crystal, space group, method, result
trigonal SmCrTeO6, P-31c, r2SCAN+U, "Cr-site m_spin magnitude (incl. SOC, excl. 4f moments) 2.43 μB"
6H-Ba3SmIr2O9, -, r²SCAN, "Ir-site m_spin magnitude (incl. SOC, excl. 4f moments) 0.14 μB; net spin magnetisation M_spin of the non-4f electrons with SOC 0.77 μB per formula unit"
Nd2Cu(SO4)2(TeO3)2, P-1, r²SCAN, "Cu-site m_spin magnitude (incl. SOC, excl. 4f moments) 0.69 μB"
hexagonal HoMn6Sn6, P6/mmm, r²SCAN, "Mn-site m_spin magnitude (incl. SOC, excl. 4f moments) 3.59 μB"
Rb2Ho2PaSe6, C2/m, r2SCAN+rVV10, "Pa-site m_spin magnitude (incl. SOC, excl. 4f moments) 0.88 μB; net spin magnetisation M_spin of the non-4f electrons with SOC 0.89 μB per formula unit"
rhombohedral Ho6OsO12, R-3, r²SCAN, "Os-site m_spin magnitude (incl. SOC, excl. 4f moments) 0.86 μB; net spin magnetisation M_spin of the non-4f electrons with SOC 0.08 μB per formula unit"
monoclinic Rb2Pm2PaSe6, C2/m, r2SCAN+rVV10, "Pa-site m_spin magnitude (incl. SOC, excl. 4f moments) 0.92 μB; net spin magnetisation M_spin of the non-4f electrons with SOC 0.95 μB per formula unit"
Tm6CoBi2, P-62m, r2SCAN+rVV10, "Co-site m_spin magnitude (incl. SOC, excl. 4f moments) 1.13 μB; net spin magnetisation M_spin of the non-4f electrons with SOC 3.13 μB per formula unit"
monoclinic DyIrF7, P21, r²SCAN, "Ir-site m_spin magnitude (incl. SOC, excl. 4f moments) 0.29 μB; net spin magnetisation M_spin of the non-4f electrons with SOC 0.57 μB per formula unit"
tetragonal Ba2DyUO6, I4/m, r2SCAN+U, "U-site m_spin magnitude (incl. SOC, excl. 4f moments) 0.89 μB"
rhombohedral Rb3Pm3PaS8, R-3m, r2SCAN+rVV10, "Pa-site m_spin magnitude (incl. SOC, excl. 4f moments) 0.87 μB; net spin magnetisation M_spin of the non-4f electrons with SOC 0.95 μB per formula unit"